compound & system & method & remark & μ_Cu (Hirshfeld) [Bohr magnetons] & total magnetic moment [Bohr magnetons] \\
\hline
Cu single atom + V_S(top) in free-standing 1T-HfS$_2$ monolayer & at the transition state for passing through & r²SCAN+rVV10 & the spin state depends on the k-mesh & 0.00 & 1 \\